Calculated properties

We ran RPBE on r²SCAN geometries on Ru-site Nb in amorphous Ru$_{50}$Ta$_{50}$ (site average) (remark: not checked against measurements; a learned potential made the glass; only 2 sites gave a value; sites were chosen for an easy hop of the host's atom) and found that its binding energy with an adjacent ruthenium vacancy, positive when binding is favorable is 0.07 eV and its barrier to jump into a neighbouring Ru vacancy is 0.32 eV.
When Ru-site Ag in amorphous Ru$_{37}$Ta$_{37}$N$_{26}$ (site average) is calculated with PBEsol on r²SCAN geometries (remark: not checked against measurements; a learned potential made the glass; only 1 site gave a value; sites were chosen for an easy hop of the host's atom), the binding energy with an adjacent ruthenium vacancy, positive when binding is favorable is -0.11 eV.
We ran r²SCAN on Ru-site Ta in amorphous Ru$_{50}$Ta$_{50}$ (site average) (remark: not checked against measurements; a learned potential made the glass; only 2 sites gave a value; sites were chosen for an easy hop of the host's atom) and found that its binding energy with an adjacent ruthenium vacancy, positive when binding is favorable is -0.04 eV and its barrier to jump into a neighbouring Ru vacancy is 0.45 eV.
When Ru-site Na in amorphous Ru$_{50}$Ta$_{50}$ (site average) is calculated with PBEsol on r²SCAN geometries (remark: not checked against measurements; a learned potential made the glass; only 1 site gave a value; sites were chosen for an easy hop of the host's atom), the binding energy with an adjacent ruthenium vacancy, positive when binding is favorable is 0.33 eV and the barrier to jump into a neighbouring Ru vacancy is 0.13 eV.
We ran RPBE on r²SCAN geometries on Ru-site Rh in amorphous Ru$_{50}$Ti$_{50}$ (site average) (remark: not checked against measurements; a learned potential made the glass; sites were chosen for an easy hop of the host's atom) and found that its binding energy with an adjacent ruthenium vacancy, positive when binding is favorable is 0.06 eV and its barrier to jump into a neighbouring Ru vacancy is 0.50 eV.
When Al on Ru's site in amorphous Ru37Ta37N26 (mean over sites) is calculated with r²SCAN (remark: not checked against measurements; a learned potential made the glass; only 1 site gave a value; sites were chosen for an easy hop of the host's atom), the binding energy with an adjacent ruthenium vacancy, positive when binding is favorable is 0.50 eV, the barrier to jump into a neighbouring Ru vacancy is 1.71 eV and the activation energy of the vacancy hop relative to that of Ru itself (difference in barriers minus vacancy binding) is -0.88 eV.
We ran RPBE on r²SCAN geometries on W on Ru's site in amorphous Ru37Ta37N26 (mean over sites) (remark: not checked against measurements; a learned potential made the glass; only 2 sites gave a value; sites were chosen for an easy hop of the host's atom) and found that its binding energy with an adjacent ruthenium vacancy, positive when binding is favorable is 0.15 eV, its barrier to jump into a neighbouring Ru vacancy is 1.09 eV and its activation energy of the vacancy hop relative to that of Ru itself (difference in barriers minus vacancy binding) is -0.42 eV.
We ran PBEsol on r²SCAN geometries on Ru-site Al in amorphous Ru$_{50}$Ta$_{50}$ (site average) (remark: not checked against measurements; a learned potential made the glass; only 1 site gave a value; sites were chosen for an easy hop of the host's atom) and found that its binding energy with an adjacent ruthenium vacancy, positive when binding is favorable is -0.04 eV and its barrier to jump into a neighbouring Ru vacancy is 0.81 eV.
When Pd on Ru's site in amorphous Ru50Ta50 (mean over sites) is calculated with RPBE on r²SCAN geometries (remark: not checked against measurements; a learned potential made the glass; only 2 sites gave a value; sites were chosen for an easy hop of the host's atom), the binding energy with an adjacent ruthenium vacancy, positive when binding is favorable is 0.15 eV and the barrier to jump into a neighbouring Ru vacancy is 0.49 eV.
We ran r²SCAN on Ru-site Rh in amorphous Ru$_{70}$Ta$_{30}$ (site average) (remark: not checked against measurements; a learned potential made the glass; sites were chosen for an easy hop of the host's atom) and found that its binding energy with an adjacent ruthenium vacancy, positive when binding is favorable is 0.05 eV and its barrier to jump into a neighbouring Ru vacancy is 0.37 eV.
When Ru-site Hf in amorphous Ru$_{50}$Ta$_{50}$ (site average) is calculated with RPBE on r²SCAN geometries (remark: not checked against measurements; a learned potential made the glass; only 2 sites gave a value; sites were chosen for an easy hop of the host's atom), the binding energy with an adjacent ruthenium vacancy, positive when binding is favorable is 0.26 eV and the barrier to jump into a neighbouring Ru vacancy is 0.21 eV.
We ran PBEsol on r²SCAN geometries on Cu on Ru's site in amorphous Ru80P20 (mean over sites) (remark: not checked against measurements; a learned potential made the glass; sites were chosen for an easy hop of the host's atom) and found that its binding energy with an adjacent ruthenium vacancy, positive when binding is favorable is 0.14 eV and its barrier to jump into a neighbouring Ru vacancy is 0.49 eV.
When Sn on Ru's site in amorphous Ru50Ta50 (mean over sites) is calculated with r²SCAN (remark: not checked against measurements; a learned potential made the glass; only 1 site gave a value; sites were chosen for an easy hop of the host's atom), the binding energy with an adjacent ruthenium vacancy, positive when binding is favorable is 0.36 eV and the barrier to jump into a neighbouring Ru vacancy is 0.80 eV.
We ran RPBE on r²SCAN geometries on Ru-site Rh in amorphous Ru$_{37}$Ta$_{37}$N$_{26}$ (site average) (remark: not checked against measurements; a learned potential made the glass; only 1 site gave a value; sites were chosen for an easy hop of the host's atom) and found that its binding energy with an adjacent ruthenium vacancy, positive when binding is favorable is 0.05 eV and its activation energy of the vacancy hop relative to that of Ru itself (difference in barriers minus vacancy binding) is -0.38 eV.
When Ru-site Rh in amorphous Ru$_{50}$Zr$_{50}$ (site average) is calculated with RPBE on r²SCAN geometries (remark: not checked against measurements; a learned potential made the glass; sites were chosen for an easy hop of the host's atom), the binding energy with an adjacent ruthenium vacancy, positive when binding is favorable is 0.00 eV and the barrier to jump into a neighbouring Ru vacancy is 0.86 eV.
We ran PBEsol on r²SCAN geometries on Mo on Ru's site in amorphous Ru80P20 (mean over sites) (remark: not checked against measurements; a learned potential made the glass; sites were chosen for an easy hop of the host's atom) and found that its binding energy with an adjacent ruthenium vacancy, positive when binding is favorable is 0.09 eV and its barrier to jump into a neighbouring Ru vacancy is 0.61 eV.
We ran r²SCAN on Ru-site Ti in amorphous Ru$_{37}$Ta$_{37}$N$_{26}$ (site average) (remark: not checked against measurements; a learned potential made the glass; some hops differ from the host atom's; only 1 site gave a value; sites were chosen for an easy hop of the host's atom) and found that its binding energy with an adjacent ruthenium vacancy, positive when binding is favorable is 0.32 eV and its activation energy of the vacancy hop relative to that of Ru itself (difference in barriers minus vacancy binding) is -1.66 eV.